Formula, Symmetry, System, Method, Broken-bond density [per nm²], Elastic stiffness C′_33 (x′_3 along the plane normal) [GPa]
palladium monosilicide (PdSi), Pnma, "brittle cleavage parallel to the (001) crystallographic plane, MnP prototype, lattice parameters b < a < c, cut across a 0.89 Å interplanar gap, each side ending in Si", DFT (r2SCAN), 41.5, 258
AlSb, F-43m, "cleavage on the (111) plane, cut between atomic planes 2.67 Å apart, with Al outermost on one side and Sb on the other", DFT (r2SCAN), 6.1, 111